DFT results

## Ru2RhNiAl4 (P4mm)
r2SCAN meta-GGA results
C33: 360.1 GPa
C44: 121.3 GPa
ν_VRH: 0.261
longitudinal wave speed c_L in a polycrystal: 6.896 km s⁻¹
transverse sound velocity v_t of the polycrystalline aggregate: 3.925 km s⁻¹
Debye characteristic temperature from elastic data: 553.7 K

## monoclinic PbHgTe2 (C2/m, No. 12), under biaxial strain of -2.4% in the (010) plane
HSE06 hybrid DFT results
mean density of states in a window of roughly ±0.4 eV centred on E_F: 0.223 states/eV per atom

## tetragonal Ti2VIr2CoAl2 (P-4m2, No. 115), P-4m2 site ordering, fraction of unlike pairs = 33%
DFT (PBEsol) results
volume per atom: 14 Å³ per atom

## Zr4FeCo (I422)
MVS results
mean density of states in a window of roughly ±0.2 eV centred on E_F: 0.817 states/eV per atom

## Pb3SeO6 (R-3)
HSE06 hybrid DFT results
D_calc: 9.035 g/cc
avg. NN distance r_NN: 2.010 Å
length of lattice vector a: 6.203 Å
unit-cell edge length c: 13.18 Å
mean first-shell distance at the Pb site: 2.717 Å

## tetragonal Pb2CdH6 (I4/mmm, No. 139)
LDA (VWN) results
mean density of states in a window of roughly ±0.2 eV centred on E_F: 0.118 states/eV per atom

## Sr2Rh3Pt (R-3m), at 2.5 GPa
DFT (PBEsol) results
computed band gap: 0.0 eV

## orthorhombic ZrSc2Pt3Zn3 (Amm2, No. 38)
r2SCAN+D3(BJ) results
heat of formation: -1.0 eV/atom

## tetragonal Zr8Ru3Zn (P4/mmm, No. 123)
HSE06 hybrid DFT results
volume per atom: 19 Å³ per atom

## tetragonal ScRuC2 (P4/nmm, No. 129)
HSE06 hybrid DFT results
volume per atom: 12 Å³ per atom

## monoclinic Rb2Se5 (C2/m, No. 12), with the lattice vectors of K2Se5
MGGAC results
reciprocal of the direction-averaged inverse hole effective mass: 0.558 mₑ

## Mo3VO8 (Pmm2)
DFT (PBEsol) results
mean density of states in a window of roughly ±0.4 eV centred on E_F: 0.569 states/eV per atom
spin polarisation near the Fermi level: -7.47 %
maximum local spin moment: 1.022 μ_B

## tetragonal LaPtGaN (P4/nmm, No. 129)
optB88-vdW results
remark: doubtful: it includes the strain energy of another functional's geometry
heat of formation: -1.1 eV/atom

## wurtzite magnesium telluride (P63mc, No. 186), under uniaxial strain of -3% in the [11-20] direction
DFT (PBEsol) results
CBM effective mass: 0.17 mₑ

## trigonal Hf2SnS4Se2 (P3m1, No. 156), at 0.5 GPa
HSE06+D3 results
computed direct band gap: 2.110 eV
reciprocal of the direction-averaged inverse hole effective mass: 0.327 mₑ

## tetragonal SrAg2S2 (I41/amd, No. 141)
DFT (PBEsol) results
heat of formation: -0.9 eV/atom